Li2CaHfO4 (I-4m2) by r²SCAN => density ρ 5.24 g/cm3, energy above the lowest-energy combination of other phases 54 meV/atom, E_coh 5.88 eV per atom
NiTa2Te5 (Cmcm) by r2SCAN+rVV10 => formation energy from the elements -0.40 eV per atom
HgZn2S3 (P61) by r2SCAN+rVV10 => atomic volume 21.2 Å³/atom
cubic perovskite BaNbO3 (Pm-3m) by r²SCAN => Allen-Dynes logarithmic average frequency ωln calculated with the r2SCAN functional 38.1 meV, λep⟨(ħω)²⟩ with the r²SCAN functional 474 meV²
AlN2Y (I-42d) by r²SCAN => formation energy from the elements -1.54 eV per atom
B2MnW (Amm2) by r²SCAN => largest local moment 2.60 μ_B, saturation magnetization 0.00 T, absolute spin polarisation at the Fermi level 0.0 %, energy of the lowest non-ferromagnetic order relative to the ferromagnetic state -53 meV per magnetic atom
Hf3CdB4 (P-6m2) by phonons alone in r2SCAN, at 300 K => r2SCAN electron mean free path at 300 K 15.4 nm
BLuN2 (R-3m) by PBE => density ρ 6.58 g/cm3, energy above the lowest-energy combination of other phases 159 meV/atom, E_coh 6.59 eV per atom